DFT results

TaHfN (space group P4/nmm, tetragonal)
functional: r2SCAN
mass density: 14.69 g/cm^3
energy relative to competing phases: 48 meV per atom
crystal binding energy relative to isolated atoms: 7.60 eV per atom
N(EF): 0.44 per eV per atom

PdBa4O6 (space group R-3c, rhombohedral)
functional: HSE06
calculated Eg (direct): 2.90 eV

Ge2SeS (space group P-1)
functional: r2SCAN's bands fitted to HSE06's (with spin-orbit coupling)
Eg used (HSE06+SOC): 1.52 eV

Co7Mn (space group Fm-3m, cubic)
functional: r2SCAN+DMFT at 600 K with a fixed double counting
sensitivity of the electrical resistivity to a factor-of-ten decrease in the assumed scattering rate: 40 %
DMFT power factor in the paramagnetic state at 600 K: 3.6 μW/(cm K²)
electronic contribution to the thermal conductivity of the paramagnetic phase at 600 K (DMFT): 44.7 W/m·K

Bi2AuZr6 (space group P-62m, hexagonal)
functional: r2SCAN
enthalpy of formation: -0.5 eV per atom

Cr6TbGe6 (space group Amm2, orthorhombic)
functional: r2SCAN
remark: 4f moments left out
maximum local moment m_max: 2.85 Bohr magnetons
magnetization: 0.00 T
absolute value of the spin polarization at EF: 0.00 %
energy change from FM to the most stable non-FM ordering: -240 meV per magnetic atom

mitrofanovite Pt3Te4 (space group R-3m)
functional: r2SCAN+rVV10
bulk modulus: 65 GPa

Sc2SrO2 (space group I4/mmm, tetragonal), wavelength: 1550, thickness: 10
functional: PBEsol, from the optical spectrum
intraband plasma energy ħω_p: 2.77 eV

ErCs3O3 (space group C2/m, monoclinic)
functional: HSE06
remark: 4f levels left out
calculated VBM–CBM gap: 3.7 eV

CuTa3 (space group P4/mmm, tetragonal), spin-orbit: if heavy
functional: Ziman's formula (on r2SCAN's electron-phonon coupling, with PBEsol's spin-orbit correction)
r2SCAN phonon-limited temperature coefficient of resistivity α at 300 K with any correction for spin-orbit coupling: 0.349 % per K

Sc3As2Se (space group Pmmn)
functional: r2SCAN
cell volume per atom: 20 Å³/atom

Sr8Sb10O27 (space group R-3, rhombohedral)
functional: r2SCAN with the gap of HSE06, with independent particles
film k at 248 nm: 0.81
index of refraction of the film at 248 nm: 2.05

ordered Mg0.8Zn0.2Se (space group Cmc21, orthorhombic), temperature: 300
functional: r2SCAN
κL,c(300 K) from DFT (r2SCAN) + phonon BTE: 13.99 W/m·K

BiPtSe (space group P213)
functional: r2SCAN+rVV10
enthalpy of formation: -0.4 eV per atom

MoSnO4 (space group I41md, tetragonal)
functional: HSEsol
maximum local moment m_max: 1.09 Bohr magnetons
magnetization: 0.34 T
energy change from FM to the most stable non-FM ordering: 5 meV per magnetic atom

PoO2 (space group Fm-3m)
functional: r2SCAN+rVV10
elastic shear modulus: 84 GPa
Young's modulus E: 220 GPa

MoCr2O6 (space group P42/mnm, tetragonal)
functional: r2SCAN+U
enthalpy of formation: -2.2 eV per atom

zinc diarsenide (space group P21/c, monoclinic)
functional: Boltzmann equation in the hybrid HSE06
relative weight of the Wigner coherence term in κ_lat at 300 K (BTE with the HSE06 hybrid functional): 2.00 %
ratio of maximum to minimum directional lattice thermal conductivity at 300 K from the Boltzmann transport equation with HSE06: 1.28
lowest principal lattice thermal conductivity (LTC) at 300 K from an HSE06 phonon BTE calculation: 9.31 W/m·K
average phonon linewidth as a percentage of frequency at 300 K from a BTE calculation at the HSE06 level: 1.10 %
orientation-averaged phonon thermal conductivity at 300 K calculated with the HSE06 hybrid functional: 10.21 W/m·K

ordered Bi2Te1.5S1.5 (space group R3m, rhombohedral)
functional: AMSET without the carriers' screening of phonons (r2SCAN's bands fitted to HSE06's, with spin-orbit coupling)
POP share of the total hole scattering rate at 600 K (pure crystal): 93 %
AMSET p-type PF_best/PF_worst at 600 K and the optimal doping for the best axis: 82.3
p-type PF_max (AMSET, best axis, 600 K): 3.1 μW/(cm K²)
electrical conductivity σ computed with AMSET for 10¹⁹ cm⁻³ hole doping at 600 K: 50 S/cm
hole mobility at p = 10¹⁹ cm⁻³ and 600 K (AMSET): 11 cm² V⁻¹ s⁻¹

In2Mg2Te5 (space group P-3m1, trigonal), temperature: 300, mass of: In, mass: 69.7
functional: Boltzmann equation in r2SCAN+rVV10, with In's mass set to 69.7
wave-like tunneling fraction of the lattice thermal conductivity at 300 K from the Boltzmann transport equation in r2SCAN with the mass of one element altered: 7.75 %
four-phonon scattering fraction for heat-carrying modes at 300 K from the Boltzmann transport equation with r2SCAN and an altered atomic mass for one element: 16.4 %
phonon mean free path at 50% cumulative lattice thermal conductivity at 300 K (BTE, r2SCAN, one element's mass changed): 16.1 nm
r2SCAN phonon thermal conductivity in the a direction at 300 K from Boltzmann transport theory with one element's mass artificially altered: 2.11 W/m·K
κL along b at 300 K (r2SCAN, phonon BTE, modified mass for one element): 2.11 W/m·K
lattice thermal conductivity along the c axis at 300 K (BTE, r2SCAN, one element's mass modified): 0.62 W/m·K

HfTi2N2 (space group Immm), (105) surface
functional: r2SCAN
E_surf: 2.2 J/m^2

GaSm3O6 (space group Cmc21, orthorhombic)
functional: r2SCAN
max. principal κL (300 K, BTE, r2SCAN): 6.23 W/m·K
r2SCAN isotope effect P = (κ_pure − κ_nat)/κ_nat on the lattice thermal conductivity at 300 K: 0.98 %

Y5As4S (space group Immm, orthorhombic)
functional: r2SCAN
λ⟨ω²⟩ (r2SCAN, with any SOC correction): 81 meV²
r2SCAN logarithmically averaged phonon energy ħω_log, with the spin-orbit coupling correction if any: 20.0 meV

GaAgSiO4 (space group R3c, rhombohedral)
functional: PBEsol
enthalpy of formation: -1.8 eV per atom

Ru2B3 (space group P63/mmc, hexagonal), (11-22) surface
functional: r2SCAN
E_surf: 3.0 J/m^2

praseodymium stannate (space group Fd-3m, cubic)
functional: r2SCAN
cell volume per atom: 14 Å³/atom

GaMgCuSe3 (space group Cm, monoclinic)
functional: r2SCAN+rVV10
calculated Kane energy parameter of the lowest vertical band-to-band transition: 1.08 eV

Zr6AgIn (space group Fm-3m)
functional: r2SCAN
enthalpy of formation: -0.1 eV per atom

ordered MgSe0.5S0.5 (space group Pna21, orthorhombic), temperature: 600, bands: hse06, carriers: electrons, doping: 19
functional: AMSET without the carriers' screening of phonons (r2SCAN's bands fitted to HSE06's, with spin-orbit coupling)
n-type carrier mobility at 600 K computed with AMSET: 47 cm² V⁻¹ s⁻¹
electron mobility μe at 600 K along the second-highest-mobility axis (AMSET): 47 cm² V⁻¹ s⁻¹
fraction of electron scattering due to polar phonons in the pure crystal at 600 K: 93 %
polar optical phonon scattering rate of electrons in the pure crystal at 600 K: 138.1 per ps
electron drift mobility μ computed using AMSET at a carrier density of 10¹⁹ cm⁻³ and 600 K: 36 cm² V⁻¹ s⁻¹
AMSET n-type conductivity at 600 K for n = 10¹⁹ cm⁻³: 57 S/cm

BiCaBa (space group I4/mmm, tetragonal)
functional: r2SCAN+rVV10
cell volume per atom: 39 Å³/atom

β-NaFeO2-type magnesium silicon nitride, temperature: 300
functional: r2SCAN
max. principal κL (300 K, BTE, r2SCAN): 61.32 W/m·K
average lattice thermal conductivity κL at 300 K without isotope scattering (Boltzmann transport equation, r2SCAN): 60.76 W/m·K
four-phonon scattering rate of heat-carrying phonons normalized to their total rate at 300 K (Boltzmann equation, r2SCAN functional): 2.0 %
Λ50 at 300 K (phonon BTE, r2SCAN): 212.8 nm
r2SCAN-BTE κl ∥ a at 300 K: 54.13 W/m·K
lattice thermal conductivity along the b axis at 300 K (BTE, r2SCAN): 61.32 W/m·K
expt.: thermal conductivity = 23 W/(m K) (ceramic, 300 K)

NaAsS2 (space group P21/c)
functional: r2SCAN+rVV10
enthalpy of formation: -0.7 eV per atom